NH2OH + SiH(OH)2(GeH3) → SiH(OH)2(ONH2) + GeH4 (in water), undissociated molecules at 1 mol/L in pure water, no explicit solvent by ωB97M-V/C-PCM//B3LYP-D4 (remark: checked against only a few measurements) → Gibbs energy of reaction at 25 °C -101.6 kJ/mol
the aqueous reaction HCl + Cd(OH)(TeH)(H2O)2 → CdCl(OH)(H2O)2 + TeH2, undissociated molecules at 1 mol/L in pure water, no explicit solvent by LC-ωPBE-D3(BJ)/SMD//B3LYP-D4 (remark: checked against only a few measurements) → Gibbs energy of reaction at 25 °C -13.1 kJ/mol
reaction of Hf(OH)3(OHf(OH)3) with NH3 in water to yield Hf(OH)3(NH2) and Hf(OH)4, undissociated molecules at 1 mol/L in pure water, no explicit solvent by DLPNO-CCSD(T)/CBS//B3LYP-D4 plus ωB97M-V/SMD solvation (remark: checked against only a few measurements) → Gibbs energy of reaction at 25 °C 84.1 kJ/mol
the aqueous reaction HOCl + SiH(OH)2(GeH3) → HCl + SiH(OH)2(OGeH3), undissociated molecules at 1 mol/L in pure water, no explicit solvent by LC-ωPBE-D3(BJ)/SMD//B3LYP-D4 (remark: checked against only a few measurements) → Gibbs energy of reaction at 25 °C -386.6 kJ/mol
aqueous reaction HOOCCOOH + W(O)2(OH)(OW(O)2(OH)) → W(O)2(OH)(OC(O)(C(O)(OH))) + W(O)2(OH)2, undissociated molecules at 1 mol/L in pure water, no explicit solvent by ωB97M-V/C-PCM//B3LYP-D4 (remark: checked against only a few measurements) → Gibbs energy of reaction at 25 °C 35.3 kJ/mol
reaction H3PO4 + Si(OH)3(NHSiF3) → Si(OH)3(NH2) + SiF3(OP(O)(OH)2) in water, undissociated molecules at 1 mol/L in pure water, no explicit solvent by DLPNO-CCSD(T)/CBS//B3LYP-D4 plus ωB97M-V/SMD solvation (remark: checked against only a few measurements) → Gibbs energy of reaction at 25 °C -9.8 kJ/mol
H2O + AlCl2(PH2)(H2O) → PH3 + AlCl2(OH)(H2O) (in water), undissociated molecules at 1 mol/L in pure water, no explicit solvent by r2SCAN-D4/SMD//B3LYP-D4 (remark: checked against only a few measurements) → Gibbs energy of reaction at 25 °C -89.5 kJ/mol
H2O + Zr(OH)(OSiH3)3 → SiH3(OH) + Zr(OH)2(OSiH3)2 (in water), undissociated molecules at 1 mol/L in pure water, no explicit solvent by DLPNO-CCSD(T)/CBS//B3LYP-D4 plus ωB97M-V/SMD solvation (remark: checked against only a few measurements) → Gibbs energy of reaction at 25 °C 22.2 kJ/mol
the aqueous reaction HF + SiF2(OH)(GeH3) → SiF3(OH) + GeH4, undissociated molecules at 1 mol/L in pure water, no explicit solvent by ωB97M-V/SMD//B3LYP-D4 (remark: checked against only a few measurements; the continuum hydrates HF too weakly) → Gibbs energy of reaction at 25 °C -127.9 kJ/mol, electronic energy of reaction -120.4 kJ/mol
aqueous reaction between Si(OH)3(OBF(OH)) and H2O2 yielding BF(OH)(OOH) plus Si(OH)4, undissociated molecules at 1 mol/L in pure water, no explicit solvent by LC-ωPBE-D3(BJ)/SMD//B3LYP-D4 (remark: checked against only a few measurements) → Gibbs energy of reaction at 25 °C 11.5 kJ/mol
HF + Sc(OH)2(NHScF(OH)(H2O))(H2O) = Sc(OH)2(NH2)(H2O) + ScF2(OH)(H2O) (aqueous, left to right), undissociated molecules at 1 mol/L in pure water, no explicit solvent by DLPNO-CCSD(T)/CBS//B3LYP-D4 plus ωB97M-V/SMD solvation (remark: checked against only a few measurements; the continuum hydrates HF too weakly) → Gibbs energy of reaction at 25 °C -114.5 kJ/mol
reaction CH3COOH + Si(OH)2(CH3)(OSiH3) → Si(OH)2(CH3)(OC(O)(CH3)) + SiH3(OH) in aqueous solution, undissociated molecules at 1 mol/L in pure water, no explicit solvent by ωB97M-V/C-PCM//B3LYP-D4 (remark: checked against only a few measurements) → Gibbs energy of reaction at 25 °C 23.7 kJ/mol
the aqueous reaction HOCl + Si(OH)3(GeH3) → HCl + Si(OH)3(OGeH3), undissociated molecules at 1 mol/L in pure water, no explicit solvent by LC-ωPBE-D3(BJ)/SMD//B3LYP-D4 (remark: checked against only a few measurements) → Gibbs energy of reaction at 25 °C -382.6 kJ/mol
HF + Zr(OH)(OSiH3)3 → SiH3(OH) + ZrF(OH)(OSiH3)2 (in water), undissociated molecules at 1 mol/L in pure water, no explicit solvent by ωB97M-V/C-PCM//B3LYP-D4 (remark: checked against only a few measurements) → Gibbs energy of reaction at 25 °C -28.8 kJ/mol
the aqueous reaction H2O2 + Ti(OH)3(NHTiF3) → TiF3(OOH) + Ti(OH)3(NH2), undissociated molecules at 1 mol/L in pure water, no explicit solvent by r2SCAN-D4/SMD//B3LYP-D4 (remark: checked against only a few measurements) → Gibbs energy of reaction at 25 °C -94.0 kJ/mol
aqueous reaction H2O2 + Si(OH)3(Si(GeH3)2(SiH3)) → H2O + Si(OH)3(OSi(GeH3)2(SiH3)), undissociated molecules at 1 mol/L in pure water, no explicit solvent by r2SCAN-D4/SMD//B3LYP-D4 (remark: checked against only a few measurements) → Gibbs energy of reaction at 25 °C -502.1 kJ/mol
aqueous reaction HOOCCOOH + Ge(OH)3(OSiH3) → Ge(OH)3(OC(O)(C(O)(OH))) + SiH3(OH), undissociated molecules at 1 mol/L in pure water, no explicit solvent by ωB97M-V/SMD//B3LYP-D4 (remark: checked against only a few measurements) → Gibbs energy of reaction at 25 °C 11.4 kJ/mol, electronic energy of reaction 3.9 kJ/mol
H3PO4 + Si(OH)3(OGeF3) → P(O)(OH)2(OGeF3) + Si(OH)4 (in water), undissociated molecules at 1 mol/L in pure water, no explicit solvent by r2SCAN-D4/SMD//B3LYP-D4 (remark: checked against only a few measurements) → Gibbs energy of reaction at 25 °C 16.6 kJ/mol
the aqueous reaction H2O2 + H8O6Si4 (SMILES O[Si]1(O)O[SiH2]O[SiH2]O[SiH2]O1) → Si(OH)2(OOH)(OSiH2OSiH2OSiH2OH), undissociated molecules at 1 mol/L in pure water, no explicit solvent by DLPNO-CCSD(T)/CBS//B3LYP-D4 plus ωB97M-V/SMD solvation (remark: checked against only a few measurements) → Gibbs energy of reaction at 25 °C 54.1 kJ/mol
the aqueous reaction HOCl + SiH(OH)2(SiH3) → HCl + SiH(OH)2(OSiH3), undissociated molecules at 1 mol/L in pure water, no explicit solvent by ωB97M-V/C-PCM//B3LYP-D4 (remark: checked against only a few measurements) → Gibbs energy of reaction at 25 °C -469.4 kJ/mol
the aqueous reaction SiHF(SiH3)2 + HOCl → HCl + SiF(OH)(SiH3)2, undissociated molecules at 1 mol/L in pure water, no explicit solvent by ωB97M-V/C-PCM//B3LYP-D4 (remark: checked against only a few measurements) → Gibbs energy of reaction at 25 °C -348.2 kJ/mol
aqueous reaction H2O2 + H16GeO2Si9 (SMILES [OH][Ge]1([OH])[SiH]2[SiH2][SiH]3[SiH2][SiH]([SiH2]2)[SiH2][SiH]1[SiH2]3) → H2O + H16GeO3Si9 (SMILES [OH][Ge]1([OH])[O][SiH]2[SiH2][SiH]3[SiH2][SiH]([SiH2]2)[SiH2][SiH]1[SiH2]3), undissociated molecules at 1 mol/L in pure water, no explicit solvent by PBE0-D3(BJ)/SMD//B3LYP-D4 (remark: checked against only a few measurements) → Gibbs energy of reaction at 25 °C -410.4 kJ/mol
NH2OH + GeH2(OH)(GeH3) → GeH2(OH)(ONH2) + GeH4 (in water), undissociated molecules at 1 mol/L in pure water, no explicit solvent by PBE0-D3(BJ)/SMD//B3LYP-D4 (remark: checked against only a few measurements) → Gibbs energy of reaction at 25 °C 2.5 kJ/mol
aqueous reaction S(O)2(OH)(OOH) + H15FOSi10 (SMILES O[Si]1(F)[SiH]2[SiH2][SiH]3[SiH2][SiH]([SiH2]2)[SiH2][SiH]1[SiH2]3) → H2SO4 + H15FO2Si10 (SMILES O[Si]1(F)O[SiH]2[SiH2][SiH]3[SiH2][SiH]([SiH2]2)[SiH2][SiH]1[SiH2]3), undissociated molecules at 1 mol/L in pure water, no explicit solvent by PBE0-D3(BJ)/SMD//B3LYP-D4 (remark: checked against only a few measurements) → Gibbs energy of reaction at 25 °C -513.9 kJ/mol